We ran r2SCAN+U on SrMoF5 in C2/c, #15 and found that its B_0 is 67 GPa. When Ac2MgFeO6 in C2/m is calculated with r2SCAN+U, the magnetic Curie temperature is 11 K, the mean-field critical temperature is 21 K, the Curie–Weiss θ is 21 K, the magnon bandwidth is 9.2 meV, the D_sw is 5.4 meV Å² and the micromagnetic exchange stiffness is 0.07 pJ/m. When SrIn8Bi6 in R-3 is calculated with r2SCAN+rVV10, the DOS at the Fermi level (SOC included) is 0.46 per eV per atom. When La2C2Se in C2/c is calculated with r²SCAN, the B_0 is 74 GPa. We ran r²SCAN on Mg2Pd4Ga3 in C2/m, #12 and found that its Im ε_inter at ħω = 3 eV is 6.7 and its Im ε_inter at ħω = 5 eV is 6.9. We ran r²SCAN on WIr2Zn in P4/mmm, #123 and found that its average Bader volume of W is 12.5 Å^3, its average Bader volume of Ir is 17.2 Å^3 and its average Bader volume of Zn is 10.3 Å^3. We ran r2SCAN+U on MgCoRuO6 in P-31c, #163 and found that its plasma frequency is 0.79 eV, its rms band velocity at the Fermi level is 1.07 ×10⁵ m/s, its electrical resistivity times electron MFP is 90.7 ×10⁻¹⁶ Ω m², its minimum plasma energy ħω_p is 0.61 eV, its highest plasma frequency ω_p in any direction is 1.06 eV and its product of resistivity and electron mean free path along the most favourable axis is 53.7 ×10⁻¹⁶ Ω m². We ran r²SCAN on NiSiAsP2 in Cm, #8 and found that its CIELAB lightness L* is 73, its a* (CIELAB colour) is -3, its CIE 1976 b* coordinate is 0.00 and its CIE 1976 a,b chroma is 3. We ran r²SCAN on LiBiF6 in R-3, #148 and found that its electron effective mass m* is 1.40 m0. When HfO2 in Pbcn, #60 is calculated with r²SCAN, the elastic constant C44 is 65.1 GPa, the elastic constant C55 is 110 GPa and the elastic constant C66 is 108 GPa. We ran r²SCAN on K2CdCr2O8·2H2O in P-1, #2 and found that its E(VB) − E(VB−1) is 0.18 eV. We ran r²SCAN on K2LiBe2F7 in P-421m, #113 and found that its absolute value of the nuclear quadrupole coupling constant of lithium is 0.145 MHz, its highest-frequency Li NQR line is 0.072 MHz, its beryllium electric field gradient (V_zz) is 0.32 ×10²¹ V/m², its asymmetry parameter of the electric field gradient at Be is 0.44, its absolute value of the nuclear quadrupole coupling constant of beryllium is 0.410 MHz and its highest-frequency Be NQR line is 0.211 MHz. When TbHg3 in P63/mmc, #194 is calculated with r²SCAN, the Im ε_inter at ħω = 0.5 eV is 104, the Im ε_inter at ħω = 0.75 eV is 63, the Im ε_inter at ħω = 1 eV is 49, the Im ε_inter at ħω = 1.25 eV is 33, the Im ε_inter at ħω = 1.5 eV is 26 and the Im ε_inter at ħω = 2 eV is 13. We ran r²SCAN on Ti3Pt7 in C2/m, #12 and found that its DOS at the Fermi level (SOC included) is 0.41 per eV per atom and its cohesive energy including spin-orbit coupling is 5.92 eV atom⁻¹. We ran r2SCAN+rVV10 on SbClF10 in Pbcm and found that its formation energy relative to the convex hull is 0.0 meV/atom, its cohesive energy is 2.68 eV atom⁻¹, its crystal density is 3.37 g/cm3 and its spin-orbit-corrected formation energy per atom is -1.594 eV atom⁻¹. We ran r²SCAN on Y2Ir7B3 in P6/mmm, #191 and found that its reflectance dip wavelength is 490 nm and its reflectance at the dip is 50 %.